DFT (r2SCAN) gives the calcium aluminum tantalum oxide Ca2AlTaO6 (R-3, no. 148) a clamped-ion permittivity ε∞ computed with the r2SCAN functional of 4.00.